crystal	system	functional	remark	result
reaction of the Cl⁻ anion with Hf(OH)3–OHf(OH)3 (model compound for HfO2) that cleaves the Hf–O linkage in water	with 3 extra explicit water molecules and 1 M etchant, route where the new group first attaches to the metal	r²SCAN-D4/SMD//B3LYP-D4	this method missed its lab check; the metal has fewer neighbors than in many solids, so may react far more easily than its film; the metal may hold too few waters; ωB97M-V's barriers on metals are below measured ones; forms with a further bridge, which can be much lower, were left out	ΔG‡(25 °C, largest rise from reactants or any earlier minimum) 57.5 kJ/mol; log10 of the per-bond transition state theory rate in s⁻¹ at 25 °C in 1 M etchant 2.7
aqueous cleavage of the Si-C bond of Si(OH)3-CH=CH2 (a cluster model of a low-k film, as made or after a plasma) by HF	3 additional explicit H₂O, etchant at 1 mol L⁻¹, associative reaction path	PBE0-D3(BJ)/SMD//B3LYP-D4	this method missed its lab check	ΔG‡(25 °C, largest rise from reactants or any earlier minimum) 130.1 kJ/mol; log10 of the per-bond transition state theory rate in s⁻¹ at 25 °C in 1 M etchant -10.0
aqueous cleavage of the Si-N bond of SiH-NH at a corner of the cage Si4(NH)6, whose other corners bear H (a cluster model of silicon nitride) by acid hydrolysis with H3O⁺	3 additional explicit waters, etchant concentration 1 mol/L, associative mechanism, alternative to the lowest-energy path located	ωB97M-V/C-PCM//B3LYP-D4	this method missed its lab check; rough, as a constrained structure stands in for a saddle; a structure keeps a stray imaginary mode; ωB97M-V's Si-N barriers are far below those from measured etch rates	ΔG‡(25 °C, largest rise from reactants or any earlier minimum) 5.6 kJ/mol
Ge-O bond breaking by HF(aq) in GeO2 modeled as a GeCl(OH)2-OGeH3 cluster	3 additional explicit H₂O, etchant at 1 mol L⁻¹, associative reaction path	LC-ωPBE-D3(BJ)/SMD//B3LYP-D4	this method missed its lab check	ΔG‡(25 °C, largest rise from reactants or any earlier minimum) 39.2 kJ/mol; log10 of the per-bond transition state theory rate in s⁻¹ at 25 °C in 1 M etchant 5.9
reaction GeH(GeH3)2-GeH3 + OH⁻ (Ge-Ge cleavage, aqueous, Ge cluster model)	direct mechanism with no adduct intermediate, 3 additional explicit waters, etchant concentration 1 mol/L	r²SCAN-D4/SMD//B3LYP-D4	this method missed its lab check; ωB97M-V's barriers for Ge and SiGe are far above those from measured etch rates	ΔG‡(25 °C, largest rise from reactants or any earlier minimum) 99.8 kJ/mol; log10 of the per-bond transition state theory rate in s⁻¹ at 25 °C in 1 M etchant -4.7
cleavage of the Si-O bond in the hydrogen silsesquioxane model cluster SiH2(OSiH3)-OSiH3 by aqueous H3PO4	3 additional explicit waters, etchant concentration 1 mol/L, associative mechanism, alternative to the lowest-energy path located	ωB97M-V/SMD//B3LYP-D4	this method missed its lab check	ΔG‡(25 °C, largest rise from reactants or any earlier minimum) 75.6 kJ/mol
aqueous cleavage of the Si-N bond of Si(NH2)3-NHSiH3 (a cluster model of silicon nitride) by acetic acid	3 additional explicit waters, etchant concentration 1 mol/L, associative mechanism, alternative to the lowest-energy path located	ωB97M-V/SMD//B3LYP-D4	this method missed its lab check; ωB97M-V's Si-N barriers are far below those from measured etch rates	ΔG‡(25 °C, largest rise from reactants or any earlier minimum) 97.1 kJ/mol
the aqueous cleavage of the Si-C bond of Si(OH)3-CH=CH2 (a cluster model of a low-k film, as made or after a plasma) by F⁻	3 further explicit waters, etchant at 1 mol/L, associative path	ωB97M-V/SMD//B3LYP-D4	this method missed its lab check	ΔG‡(25 °C, largest rise from reactants or any earlier minimum) 141.2 kJ/mol; log10 of the per-bond transition state theory rate in s⁻¹ at 25 °C in 1 M etchant -11.9; log k2 (Eyring, per bond, k2 in M⁻¹ s⁻¹, 25 °C, infinite dilution) -11.9
reaction of the F⁻ anion with ScF2(H2O)–OSc(OH)2(H2O) (model compound for Sc2O3) that cleaves the Sc–O linkage in water	with 3 extra explicit water molecules and 1 M etchant, route where the new group first attaches to the metal	r²SCAN-D4/SMD//B3LYP-D4	this method missed its lab check; the metal has fewer neighbors than in many solids, so may react far more easily than its film; the metal may hold too few waters; ωB97M-V's barriers on metals are below measured ones; forms with a further bridge, which can be much lower, were left out	ΔG‡(25 °C, largest rise from reactants or any earlier minimum) 47.6 kJ/mol; log10 of the per-bond transition state theory rate in s⁻¹ at 25 °C in 1 M etchant 4.5
splitting of Ge(OH)3-OGe(OH)3 (model cluster for GeO2) at its Ge–O bond by the HF2⁻ anion together with the NH4⁺ cation in aqueous medium	explicit solvation by 3 extra waters, 1 molar etchant in preassociated form, associative channel	LC-ωPBE-D3(BJ)/SMD//B3LYP-D4	this method missed its lab check	ΔG‡(25 °C, largest rise from reactants or any earlier minimum) 27.1 kJ/mol; log10 of the per-bond transition state theory rate in s⁻¹ at 25 °C with 1 M preformed etchant complex 8.0
OH⁻ attack on the germanium model cluster GeH(GeH3)2-H in water with cleavage of the Ge–H bond	direct mechanism with no adduct intermediate, 3 additional explicit waters, etchant concentration 1 mol/L	PBE0-D3(BJ)/SMD//B3LYP-D4	this method missed its lab check; rough, as its top isn't a saddle; ωB97M-V's barriers for Ge and SiGe are far above those from measured etch rates	ΔG‡(25 °C, largest rise from reactants or any earlier minimum) 125.1 kJ/mol; log10 of the per-bond transition state theory rate in s⁻¹ at 25 °C in 1 M etchant -9.1
the aqueous oxidation of the Ge-Ge bond of GeH2(OH)-GeH3 (a cluster model of germanium) by HO2⁻	3 further explicit waters, etchant at 1 mol/L, one-step oxidation	r²SCAN-D4/SMD//B3LYP-D4	this method missed its lab check; ωB97M-V's barriers for Ge and SiGe are far above those from measured etch rates	ΔG‡(25 °C, largest rise from reactants or any earlier minimum) 40.3 kJ/mol; log10 of the per-bond transition state theory rate in s⁻¹ at 25 °C in 1 M etchant 5.7
aqueous cleavage of the Si-F bond of SiF3-F by HO2⁻ (keeping its O-O bond)	3 additional explicit H₂O, etchant at 1 mol L⁻¹, associative reaction path	ωB97M-V/C-PCM//B3LYP-D4	this method missed its lab check	Gibbs free energy barrier at 25 °C (largest rise from the reactants or any preceding minimum, including off-path minima) 68.4 kJ/mol; log10 of the per-bond transition state theory rate in s⁻¹ at 25 °C in 1 M etchant 0.8
the aqueous cleavage of the Ti-O bond of Ti(OH)3-OTi(OH)3 (a cluster model of TiO2) by NH3	3 further explicit waters, etchant at 1 mol/L, a path on which the metal first binds the new group	ωB97M-V/SMD//B3LYP-D4	this method missed its lab check; the metal has fewer neighbors than in many solids, so may react far more easily than its film; the metal may hold too few waters; ωB97M-V's barriers on metals are below measured ones; forms with a further bridge, which can be much lower, were left out	ΔG‡(25 °C, largest rise from reactants or any earlier minimum) 53.8 kJ/mol; log10 of the per-bond transition state theory rate in s⁻¹ at 25 °C in 1 M etchant 3.4
aqueous oxidation of the Si-C bond of Si(OH)3-CH3 (a cluster model of a low-k organosilicate) by HO2⁻	1 M etchant, +3 explicit H2O, multi-step oxidation	ωB97M-V/C-PCM//B3LYP-D4	this method missed its lab check; probably too high, as this functional overestimates saddles with a long O-O bond	ΔG‡(25 °C, largest rise from reactants or any earlier minimum) 126.1 kJ/mol; log10 of the per-bond transition state theory rate in s⁻¹ at 25 °C in 1 M etchant -9.3
aqueous cleavage of the Hf-O bond of Hf(OH)3-OZr(OH)3 (a cluster model of doped or mixed HfO2) by H3PO4	with 3 extra explicit water molecules and 1 M etchant, route where the new group first attaches to the metal	LC-ωPBE-D3(BJ)/SMD//B3LYP-D4	this method missed its lab check; rough, as its top isn't a saddle; B3LYP-D4 and ωB97M-V disagree, so the saddle may be misplaced; the metal has fewer neighbors than in many solids, so may react far more easily than its film; the metal may hold too few waters; ωB97M-V's barriers on metals are below measured ones; forms with a further bridge, which can be much lower, were left out	Gibbs free energy barrier at 25 °C (largest rise from the reactants or any preceding minimum, including off-path minima) 85.4 kJ/mol; log10 of the per-bond transition state theory rate in s⁻¹ at 25 °C in 1 M etchant -2.2
the aqueous cleavage of the B-O bond of B(OH)2-OPO(OH)2 (a cluster model of borophosphosilicate glass) by water	3 further explicit waters, in pure water, associative path	ωB97M-V/C-PCM//B3LYP-D4	this method missed its lab check	ΔG‡(25 °C, largest rise from reactants or any earlier minimum) 26.6 kJ/mol; log10 of the reaction rate per bond in 1/s from the Eyring equation for pure water at 25 °C 8.1
the aqueous cleavage of the Ge-Sn bond of Ge(OH)3-SnH3 (a cluster model of GeSn) by OH⁻	3 further explicit waters, etchant at 1 mol/L, associative path	r²SCAN-D4/SMD//B3LYP-D4	this method missed its lab check	ΔG‡(25 °C, largest rise from reactants or any earlier minimum) 56.9 kJ/mol; log10 of the per-bond transition state theory rate in s⁻¹ at 25 °C in 1 M etchant 2.8
Si-Si scission by OH⁻(aq) (Si model cluster: SiH2(OH)-SiH3)	3 additional explicit H₂O, etchant at 1 mol L⁻¹, associative reaction path	PBE0-D3(BJ)/SMD//B3LYP-D4	this method missed its lab check	ΔG‡(25 °C, largest rise from reactants or any earlier minimum) 53.0 kJ/mol; log10 of the per-bond transition state theory rate in s⁻¹ at 25 °C in 1 M etchant 3.5
the aqueous oxidation of the Ge-H bond of Ge(GeH3)2(SiH3)-H (a cluster model of SiGe) by HO2⁻	3 further explicit waters, etchant at 1 mol/L, one-step oxidation	ωB97M-V/C-PCM//B3LYP-D4	this method missed its lab check; B3LYP-D4 and ωB97M-V disagree, so the saddle may be misplaced; probably too high, as this functional overestimates saddles with a long O-O bond; ωB97M-V's barriers for Ge and SiGe are far above those from measured etch rates	ΔG‡(25 °C, largest rise from reactants or any earlier minimum) 134.0 kJ/mol; log10 of the per-bond transition state theory rate in s⁻¹ at 25 °C in 1 M etchant -10.7
the aqueous cleavage of the Si-O bond of Si(OSiH3)2(OH)-OSiH3 (a cluster model of SiO2) by water (helped by H2PO4⁻)	3 further explicit waters, etchant at 1 mol/L, an alternative to the lowest path found, associative path	LC-ωPBE-D3(BJ)/SMD//B3LYP-D4	this method missed its lab check	ΔG‡(25 °C, largest rise from reactants or any earlier minimum) 61.8 kJ/mol
the aqueous cleavage of the Si-O bond of SiF3-OSi(OH)3 (a cluster model of SiO2) by H2F3⁻	3 further explicit waters, etchant at 1 mol/L, associative path	ωB97M-V/SMD//B3LYP-D4	this method missed its lab check	ΔG‡(25 °C, largest rise from reactants or any earlier minimum) 16.7 kJ/mol; log10 of the per-bond transition state theory rate in s⁻¹ at 25 °C in 1 M etchant 9.9
wet-chemical step in which aqueous OH⁻ breaks the Si-F bond on post-halogen-etch silicon (modeled as the cluster Si(SiH3)3-F)	3 additional explicit H₂O, etchant at 1 mol L⁻¹, associative reaction path	PBE0-D3(BJ)/SMD//B3LYP-D4	this method missed its lab check; rough, as its top isn't a saddle	ΔG‡(25 °C, largest rise from reactants or any earlier minimum) 25.5 kJ/mol; log10 of the per-bond transition state theory rate in s⁻¹ at 25 °C in 1 M etchant 8.3
the aqueous cleavage of the Si-N bond of Si(OH)2-NH in the ring Si(OH)2NH(SiH2NH)3 (a cluster model of silicon nitride) by F⁻	3 further explicit waters, etchant at 1 mol/L, an alternative to the lowest path found, associative path	LC-ωPBE-D3(BJ)/SMD//B3LYP-D4	this method missed its lab check; ωB97M-V's Si-N barriers are far below those from measured etch rates	ΔG‡(25 °C, largest rise from reactants or any earlier minimum) 83.8 kJ/mol